Simulation summary

HgSb4Sn2Zn in #39 by DFT-r2SCAN → density 6.162 g/cc, average nearest-neighbor distance 2.710 Å, unit-cell edge length a 9.090 Å, b lattice parameter 9.084 Å, lattice parameter c 12.93 Å
MnFe2Pb3 in Cmmm by DFT-r2SCAN → density 10.24 g/cc, average nearest-neighbor distance 2.793 Å, unit-cell edge length a 5.511 Å, b lattice parameter 9.733 Å, lattice parameter c 4.764 Å, average Pb-site bond length (6 nearest neighbors) 2.843 Å
SSe5VZr2 in #156 by r2SCAN+D3(BJ) → density 5.232 g/cc, average nearest-neighbor distance 2.602 Å, unit-cell edge length a 3.674 Å, lattice parameter c 17.93 Å, average Zr-site bond length (6 nearest neighbors) 2.667 Å
Al7Bi3As2Sb2 in R3m by DFT-r2SCAN → density 5.017 g/cc, average nearest-neighbor distance 2.603 Å, unit-cell edge length a 4.321 Å, lattice parameter c 74.25 Å, average Al-site bond length (4 nearest neighbors) 2.650 Å
N5TiY4 in #87 by DFT-r2SCAN → density 5.822 g/cc, average nearest-neighbor distance 2.287 Å, unit-cell edge length a 7.506 Å, lattice parameter c 4.794 Å, average Ti-site bond length (6 nearest neighbors) 2.279 Å
Pb6SSe4Te in P3m1 by DFT-r2SCAN → density 7.971 g/cc, average nearest-neighbor distance 3.078 Å, unit-cell edge length a 4.386 Å, mean radius of the first coordination shell around the lead site 3.089 Å
Ag8AuIn3 in #160 by DFT-r2SCAN → density 9.839 g/cc, average nearest-neighbor distance 2.859 Å, average Au-site bond length (16 nearest neighbors) 3.225 Å
cubic Cl6K2Sn, -1.5% strain applied along the [110] axis by DFT-PBEsol → density 2.807 g/cc, average nearest-neighbor distance 2.663 Å, shortest Sn–X distance (X in the first shell) 2.434 Å, d_max from Sn to its first coordination shell 2.441 Å, average transverse strain 0.406 %; vs observed: unstrained Cl6K2Sn (Fm-3m): density = 2.7 g/cm³ (specific gravity)
Co2Fe4Ni3Pd in #38 by DFT-r2SCAN → density 8.922 g/cc, average nearest-neighbor distance 2.497 Å, unit-cell edge length a 3.501 Å, b lattice parameter 3.668 Å, lattice parameter c 18.08 Å, average Pd-site bond length (12 nearest neighbors) 2.567 Å
Zr2CrMnCo2 in Cmcm by DFT-PBEsol (remark: doubtful) → density 8.184 g/cc, average nearest-neighbor distance 2.539 Å, unit-cell edge length a 5.005 Å, b lattice parameter 8.485 Å, lattice parameter c 7.784 Å, average Co-site bond length (12 nearest neighbors) 2.657 Å
C2HfMoN2Ti2 in #1 by DFT-r2SCAN → density 8.342 g/cc, average nearest-neighbor distance 2.130 Å, unit-cell edge length a 5.381 Å, b lattice parameter 5.391 Å, lattice parameter c 6.171 Å
Ba2HfSe4 in #139 by DFT-r2SCAN → density 5.858 g/cc, average nearest-neighbor distance 2.785 Å, unit-cell edge length a 5.153 Å, lattice parameter c 16.42 Å, average Hf-site bond length (6 nearest neighbors) 2.613 Å
AlCo3 in #123 by DFT-PBEsol → density 7.734 g/cc, average nearest-neighbor distance 2.422 Å, unit-cell edge length a 3.929 Å, lattice parameter c 2.834 Å, average Co-site bond length (12 nearest neighbors) 2.541 Å
O6SnV2 in #15 by DFT-r2SCAN → density 5.159 g/cc, average nearest-neighbor distance 1.774 Å, unit-cell edge length a 16.24 Å, b lattice parameter 4.621 Å, lattice parameter c 5.441 Å, β angle of the conventional unit cell 93.05 deg
Br4CrLi2 in #12 by DFT-HSE06 → density 3.791 g/cc, average nearest-neighbor distance 2.593 Å, unit-cell edge length a 7.950 Å, b lattice parameter 10.72 Å, lattice parameter c 3.970 Å, β angle of the conventional unit cell 93.76 deg
Cu3S4Sb in #215, -3% biaxial strain parallel to (110) by DFT-r2SCAN → density 4.457 g/cc, average nearest-neighbor distance 2.389 Å, lattice strain perpendicular to the (110) planes 1.594 %; vs observed: unstrained Cu3S4Sb (famatinite, I-42m): density = 4.635 g/cm³ (300 K)
LuNi2 Laves phase by DFT-r2SCAN → density 11.31 g/cc, average nearest-neighbor distance 2.618 Å, unit-cell edge length a 7.003 Å, average Lu-site bond length (16 nearest neighbors) 2.936 Å; vs observed: a = 7.085 Å (C15 Cu2Mg type)
BaNa2Nb2O7 in #139 by DFT-r2SCAN → density 4.979 g/cc, average nearest-neighbor distance 2.078 Å, unit-cell edge length a 4.049 Å, lattice parameter c 19.57 Å, average Na-site bond length (4 nearest neighbors) 2.220 Å
Cd2SeTe3Zn2 in #38 by DFT-HSE06 → density 5.568 g/cc, average nearest-neighbor distance 2.634 Å, unit-cell edge length a 4.391 Å, b lattice parameter 8.828 Å, lattice parameter c 12.58 Å
AlAs4B3 in #160 by DFT-r2SCAN → density 4.702 g/cc, average nearest-neighbor distance 2.112 Å, unit-cell edge length a 3.526 Å, lattice parameter c 35.33 Å, mean radius of the first coordination shell around the arsenic site 2.126 Å
AlAsIn5N5 in #187 by r2SCAN+D3(BJ) → density 6.199 g/cc, average nearest-neighbor distance 2.149 Å, unit-cell edge length a 3.812 Å, lattice parameter c 15.88 Å, average In-site bond length (3 nearest neighbors) 2.201 Å
NiSe2 in #61 by r2SCAN+rVV10 → density 7.050 g/cc, average nearest-neighbor distance 2.438 Å, unit-cell edge length a 5.867 Å, b lattice parameter 5.903 Å, lattice parameter c 5.893 Å, shortest interatomic distance involving Ni 2.438 Å; vs observed: NiSe2 (pyrite, Pa-3): density = 6.792 g/cm³ (powder, X-ray)
Au7AgCuSn3 in Imm2 by DFT-r2SCAN → density 14.28 g/cc, average nearest-neighbor distance 2.918 Å, unit-cell edge length a 4.203 Å, b lattice parameter 4.236 Å, lattice parameter c 24.90 Å, mean radius of the first coordination shell around the gold site 3.110 Å
AlBiS in #62 by DFT-r2SCAN → density 5.524 g/cc, average nearest-neighbor distance 2.462 Å, unit-cell edge length a 16.30 Å, b lattice parameter 3.658 Å, lattice parameter c 5.406 Å, average S-site bond length (3 nearest neighbors) 2.320 Å